First-principles data

compound	symmetry	case	method	remark	result
TiVGe2	Imm2	(100) surface, 6.4 Å film	DFT (PBEsol)	-	density of states within about 0.2 eV of the Fermi level 0.869 states/eV per atom
Li2LuCl5(100) surface	I4/m	12.1 Å slab	DFT-LDA	-	surface energy 0.54 J/m2
LaRu2Si2	I4/mmm	neutral Ru vacancy (VRu), 25-site supercell	DFT (PBE)	-	density of states within about 0.4 eV of the Fermi level 0.576 states/eV per atom
SnPbSi2S6	R3	-	DFT (PBEsol)	-	volume 26.4 Å³/atom
FeNiB(110) surface	Fmmm	5.3 Å slab	DFT (PBEsol)	-	mean distance to the nearest neighbour 2.037 Å; distance between the film's outermost nuclei 4.631 Å; shortest distance between two atoms 1.965 Å
Ru2PtNi	P3m1	-	DFT (PBEsol)	without LO-TO splitting	highest zone-center phonon 287 cm-1
Nb2N3(10-10) surface	P-3m1	5.2 Å slab	DFT (PBEsol)	-	mean distance to the nearest neighbour 1.771 Å; distance between the film's outermost nuclei 3.834 Å; shortest distance between two atoms 1.315 Å
ZrPt2Se3Te3	Cm	-	r²SCAN+D3(BJ)	-	lattice constant a 19.47 Å; lattice constant b 3.863 Å; lattice constant c 6.039 Å; density 8.057 g/cm³; mean distance to the nearest neighbour 2.594 Å; β of the conventional cell 91.92 °
ordered Sn0.1875Si0.3125Ge0.5	Pmm2	-	DFT (PBE)	-	lattice constant a 4.118 Å; lattice constant b 8.245 Å; lattice constant c 11.68 Å
ordered Sc0.5In0.5N	P-1	neutral Sc vacancy (VSc) (site 1 of 2), 24-site supercell	r2SCAN meta-GGA	-	net spin moment of the cell 3.001 μB; largest spin moment on one atom 0.352 μB
LiH2N	Fddd	-	DFT (PBEsol)	-	static dielectric constant 6.6
CoPt2NiAl4	Amm2	Ni-site Rh (RhNi), ε_biaxial = +1.5%, strain plane (001) in the ordered-cell basis, doping level 1/4	AM05	-	density of states within about 0.4 eV of the Fermi level 0.479 states/eV per atom